r²SCAN predicts that cubic InRhHo$_4$ in F-43m, #216 (remark: 4f levels left out) has a computed band gap of 0.00 eV.